{"formula": "C", "sg": "Fd-3m", "case": "Mg on C's site next to O on C's site, charge 0, C1 but nearly Cs symmetry", "xc": "HSE06 at r2SCAN's lattice", "remark": "the ground state's spin is unsure", "mean O–C distance (defect O to 2 C neighbours) [Å]": 1.417}